Calculated properties

crystal; system; functional; frequency below which heat is carried (50%) [cm-1]; frequency below which heat is carried (90%) [cm-1]
clinopyroxene cobalt metagermanate; at T = 600 K; r²SCAN+U; 66; 191